diffusion of interstitial Al along the Σ3(112)[11̄0] symmetric tilt grain boundary of RuAl with the CsCl structure was studied in RPBE (remark: not checked against measurements; the defect's lowest form includes an antisite, and might come apart), where its E_seg relative to the same defect in bulk RuAl (negative = bound) equals -1.11 eV.